First-principles data

Crystal; Space group; Case; Method; Remark; Result
C4HfTi5; P3m1, #156; at a pressure of 12 GPa; rev-vdW-DF2; -; D(E) averaged from about 0.2 eV below to about 0.2 eV above EF 0.338 states/eV per atom
Al5Cu2NiRh2; Cm, #8; -; r2SCAN meta-GGA; -; D(E) averaged from about 0.2 eV below to about 0.2 eV above EF 0.377 states/eV per atom
Au3Ag4; Immm; +1.5% uniaxial strain along [100]; DFT (PBEsol); -; "D(E) averaged from about 0.2 eV below to about 0.2 eV above EF 0.256 states/eV per atom; energy relative to the unstrained structure 0.770 meV atom⁻¹; uniaxial stress (tension positive) 1.134 GPa"
AsCu3S3Se; Cm, #8; -; r2SCAN meta-GGA; -; D(E) averaged from about 0.2 eV below to about 0.2 eV above EF 0.108 states/eV per atom
YPt3B2; P6/mmm; -; DFT-LDA; -; D(E) averaged from about 0.2 eV below to about 0.2 eV above EF 0.575 states/eV per atom
FeGa4Sc2Sn2; I4/mmm, #139; +1.5% biaxial strain in (001), no Poisson relaxation; DFT (PBEsol); doubtful; D(E) averaged from about 0.2 eV below to about 0.2 eV above EF 0.268 states/eV per atom
CSi4; Imm2, #44; -; HSE06 hybrid DFT; doubtful: the k-mesh, or the interpolation on it, may be too coarse; D(E) averaged from about 0.2 eV below to about 0.2 eV above EF 0.024 states/eV per atom
Li3AuZn; C2/c; on the lattice of Pd3AuZn; DFT-LDA; -; D(E) averaged from about 0.2 eV below to about 0.2 eV above EF 0.334 states/eV per atom
HfNi2Y; P4/mmm, #123; at the lattice parameters of YHfIr2; rev-vdW-DF2; -; "D(E) averaged from about 0.2 eV below to about 0.2 eV above EF 0.781 states/eV per atom; ⟨vF⟩ 3.753 10⁵ m/s"
BaP2Ta; R-3m, #166; -; r2SCAN+SOC; -; "D(E) averaged from about 0.2 eV below to about 0.2 eV above EF 0.554 states/eV per atom; ⟨vF⟩ 4.258 10⁵ m/s"
Fe6GaSi; R-3m, #166; -; DFT (PBEsol); -; "D(E) averaged from about 0.2 eV below to about 0.2 eV above EF 0.844 states/eV per atom; near-EF spin polarization -15.28 %; largest on-site spin moment 2.398 μB"
FeNi4Pt; Cmmm, #65; -; DFT (PBEsol); -; "D(E) averaged from about 0.2 eV below to about 0.2 eV above EF 1.025 states/eV per atom; near-EF spin polarization -68.12 %; largest on-site spin moment 2.886 μB"